Calculated properties

DD-PBE0 on HSE06 geometries gives a vacancy of Al in alpha-Al2O3 (space group R-3c) (charge +1, spin 1, about C1 symmetry, nucleus: Al with 6 O at 1.82 to 1.98 Å, 1.93 Å from the atom with the most spin) (remark: the state is in doubt) a quadrupole coupling eQVzz/h of ²⁷Al of 3.20 MHz and a net spin on the atom (in its Voronoi cell) of -0.007 electrons.

DD-PBE0 on HSE06 geometries predicts that the point defect C_Al in wurtzite aluminum nitride (space group P63mc) (charge -2, spin 1/2, about Cs symmetry, nucleus: Al with 4 N at 1.86 to 1.90 Å, 2.95 Å from the atom with the most spin, mean of 2 alike) (remark: this charge is never the stable one) has a quadrupole coupling eQVzz/h of ²⁷Al of -2.26 MHz and a net spin on the atom (in its Voronoi cell) of 0.011 electrons.

HSE predicts that the Al_Si-Al_Si complex in alpha-quartz silica (space group P3221) (charge -1, spin 1/2, about C1 symmetry, nucleus: Al with 4 O at 1.70 to 1.82 Å, part of the defect, 1.82 Å from the atom with the most spin) has a quadrupole coupling eQVzz/h of ²⁷Al of 11.1 MHz, a field-gradient asymmetry η of 0.29, a net spin on the atom (in its Voronoi cell) of -0.006 electrons, a net s spin on the atom (in its PAW sphere) of -0.003 electrons, a net p spin on the atom (in its PAW sphere) of -0.006 electrons and a net d spin on the atom (in its PAW sphere) of -0.001 electrons.

HSE predicts that the point defect Al_Hf in ordered Hf0.5Zr0.5O2 (space group Pc) (polar orthorhombic phase, Hf and Zr in alternate (001) planes, charge 0, spin 1/2, about C1 symmetry, nucleus: Al with 6 O at 1.90 to 2.00 Å, part of the defect, 1.97 Å from the atom with the most spin) (remark: a lower, rearranged state exists) has a quadrupole coupling eQVzz/h of ²⁷Al of 3.23 MHz, a field-gradient asymmetry η of 0.45, a net spin on the atom (in its Voronoi cell) of -0.009 electrons, a net s spin on the atom (in its PAW sphere) of -0.003 electrons, a net p spin on the atom (in its PAW sphere) of -0.004 electrons and a net d spin on the atom (in its PAW sphere) of -0.001 electrons.